formula	system	functional	remark	result
Si-terminated bare CoSi2(111) surface (outermost trilayer Si-Co-Si)	surface Si atom (bonded to 3 Co and Si, and to C of the adsorbate; level with the adsorbate-free surface's top heavy atom) beside intact adsorbed MgCp2, 0.91 nm⁻² coverage	PBEsol ΔSCF on r²SCAN+rVV10 geometries	its lab check passed, but had no case like this; partly dissociated, with a bond stretched by over 18%	silicon 2p3/2 electron binding energy below the Fermi level after calibration against a single experimental peak 99.49 eV; binding energy offset of the silicon 2p3/2 photoemission peak from the substrate's own peak -0.09 eV
amorphous SiO2 surface with Si-CH3 species at an areal density of 4.1 nm⁻²	surface Si atom (bonded to 2 O and C, and to O of the adsorbate; 1.8 Å below the adsorbate-free surface's top heavy atom) beside reacted tBuCOOH (turned into C6H13O2 (with CH3 from the slab, on Si)), 0.69 nm⁻² coverage	r²SCAN ΔSCF on r²SCAN+rVV10 geometries	its lab check passed, but had no case like this; one small patch, and a learned potential made the glass; other products may be lower	Si 2p3/2 core-level binding energy (CLBE, from the surface's pre-adsorption vacuum level, aligned to one measured peak) 107.01 eV; binding energy offset of the silicon 2p3/2 photoemission peak from the substrate's own peak -1.08 eV; initial-state part of BE(Si 2p3/2) − BE(substrate Si 2p3/2) -0.92 eV; final-state component of the Si 2p3/2 CLS (referenced to the substrate line) -0.16 eV
adsorbate-free W(110)	Si atom (bonded to 4 F, and to W of the surface) of intact adsorbed SiF4, 0.88 nm⁻² coverage	r²SCAN ΔSCF on r²SCAN+rVV10 geometries	its lab check passed, but had no case like this; partly dissociated, with a bond stretched by over 18%; at best metastable, as a reacted form is lower	silicon 2p3/2 electron binding energy below the Fermi level after calibration against a single experimental peak 101.95 eV
bare (010) surface of NiSi (space group Pnma, b < a and b < c)	surface Si atom (bonded to 4 Ni and Si, and to O of the adsorbate; 0.1 Å below the adsorbate-free surface's top heavy atom) beside reacted Cr(CO)6 (split into C5CrO5 (on Ni and Si) and CO (on Ni)), 0.89 nm⁻² coverage	PBEsol ΔSCF on r²SCAN+rVV10 geometries	its lab check passed, but had no case like this; the thin slab distorts; the surface is metastable, as it has a lower form; other products may be lower	silicon 2p3/2 electron binding energy below the Fermi level after calibration against a single experimental peak 100.19 eV; binding energy offset of the silicon 2p3/2 photoemission peak from the substrate's own peak 0.42 eV
(OH + H)/Si(100)-(2×1) (one pair per dimer, all OH on one side of the row)	surface Si atom (bonded to H and 2 Si, and to C of the adsorbate; 1.4 Å below the adsorbate-free surface's top heavy atom) beside reacted hexafluoroacetylacetone (enol) (inserted into a surface Si-Si bond), 0.85 nm⁻² coverage	HSE06 ΔSCF on r²SCAN+rVV10 geometries	its lab check passed, but had no case like this; other products may be lower	Si 2p3/2 core-level binding energy (CLBE, from the surface's pre-adsorption vacuum level, aligned to one measured peak) 104.39 eV; binding energy offset of the silicon 2p3/2 photoemission peak from the substrate's own peak 0.71 eV
bare (001) surface of C54-TiSi2	Si atom (bonded to 3 H and N, and to Si and Ti of the surface) of intact adsorbed trisilylamine, 0.64 nm⁻² coverage	RPBE ΔSCF on r²SCAN+rVV10 geometries	its lab check passed, but had no case like this; the thin slab distorts; the surface is metastable, as it has a lower form; at best metastable, as a reacted form is lower; a bond of the surface opens	silicon 2p3/2 electron binding energy below the Fermi level after calibration against a single experimental peak 100.58 eV; binding energy offset of the silicon 2p3/2 photoemission peak from the substrate's own peak 1.50 eV
bare 4H-SiC(11-20)	surface Si atom (bonded to 3 C; 0.3 Å below the surface's top heavy atom; one of 8 alike)	PBEsol ΔSCF on r²SCAN+rVV10 geometries	-	Si 2p3/2 core ionization energy (vacuum-level reference, calibrated using one measured peak) 105.33 eV; binding energy offset of the silicon 2p3/2 photoemission peak from the substrate's own peak -0.23 eV
clean RuAl(110) slab	Si atom (in BrSi; bonded to Br, and to 2 Ru of the surface) of reacted SiBr4 (split into BrSi (on Ru), 2 × Br (on Al and Ru) and Br (on Ru)), 1.00 nm⁻² coverage	RPBE ΔSCF on r²SCAN+rVV10 geometries	its lab check passed, but had no case like this; other products may be lower	silicon 2p3/2 electron binding energy below the Fermi level after calibration against a single experimental peak 99.70 eV
a-Al2O3 functionalized with OH at 7.2 groups/nm²	Si atom (bonded to 2 H and I, and to O of the surface) of intact adsorbed SiH2I2, 0.90 nm⁻² coverage	r²SCAN ΔSCF on r²SCAN+rVV10 geometries	its lab check passed, but had no case like this; one small patch, and a learned potential made the glass; the surface is metastable, as it has a lower form; partly dissociated, with a bond stretched by over 18%; a bond of the surface opens	Si 2p3/2 core-level binding energy (CLBE, from the surface's pre-adsorption vacuum level, aligned to one measured peak) 107.18 eV
amorphous Si3N4 with 4.3 F and 4.3 NH per nm²	-	HSE06 ΔSCF on r²SCAN+rVV10 geometries	its lab check passed, but had no case like this; one small patch, and a learned potential made the glass; the surface is metastable, as it has a lower form	Si 2p3/2 core ionization energy at an interior site around 5 Å deep (from the vacuum level, calibrated to one experimental peak) 107.09 eV; N 1s core ionization energy at an interior site around 5 Å deep (from the vacuum level, calibrated to one experimental peak) 402.91 eV